DFT results

We ran r2SCAN+rVV10 on wurtzite GaN co-doped with Mg (16.7% of cation sites) and Sn (16.7% of cation sites) (cell and ions relaxed to zero stress, single Ga<sub>32</sub>Mg<sub>8</sub>Sn<sub>8</sub>N<sub>48</sub> SQS cell) (remark: not checked against measurements) and found that its longitudinal bulk acoustic wave velocity along the c axis, open circuit is 7.53 km/s.
When Ge-doped wurtzite ZnO with Ge on 2.08% of cation sites and charge-compensating vacancies on 2.08% of cation sites (cell and ions relaxed to zero stress, single Zn<sub>46</sub>GeO<sub>48</sub> SQS cell) is calculated with HSE06 (remark: not checked against measurements), the longitudinal bulk acoustic wave velocity along the c axis, open circuit is 6.30 km/s.
When wurtzite GaN co-doped with Ca (16.7% of cation sites) and Zr (16.7% of cation sites) ((0001) film, ε<sub>xx</sub> = ε<sub>yy</sub> = +2%, single SQS cell (Ga<sub>32</sub>Ca<sub>8</sub>Zr<sub>8</sub>N<sub>48</sub>)) is calculated with LDA (remark: not checked against measurements), the longitudinal bulk acoustic wave velocity along the c axis, open circuit is 6.34 km/s.
We ran PBEsol on wurtzite ZnO alloyed with Ca at 25% of the cation sites ((0001) film, ε<sub>xx</sub> = ε<sub>yy</sub> = -2%, single SQS cell (Zn<sub>36</sub>Ca<sub>12</sub>O<sub>48</sub>)) (remark: not checked against measurements) and found that its longitudinal bulk acoustic wave velocity along the c axis, open circuit is 6.17 km/s.
When wurtzite GaN co-doped with Be (25% of cation sites) and Ge (25% of cation sites) (cell and ions relaxed to zero stress, single Ga<sub>24</sub>Be<sub>12</sub>Ge<sub>12</sub>N<sub>48</sub> SQS cell) is calculated with r2SCAN+rVV10 (remark: not checked against measurements), the longitudinal bulk acoustic wave velocity along the c axis, open circuit is 8.62 km/s.